ScNiRhSi₃ [I4/mmm] / r²SCAN / imaginary part of the interband dielectric function at 3 eV: 14 / imaginary part of the interband dielectric function at 5 eV: 11
La4RuZn [F-43m] / r²SCAN / modulus of the zinc nuclear quadrupole coupling e²Qq/h: 2.38 MHz / highest NQR transition frequency for Zn: 0.713 MHz
Zr₂NbPt [P4/mmm] / r²SCAN / reflectivity at 450 nm: 58 % / reflectivity at 550 nm: 64 % / reflectivity at 633 nm: 67 % / reflectivity at 650 nm: 67 %
Sr₃MnTiO₇ [I4mm] / HSE06 / computed band gap: 2.0 eV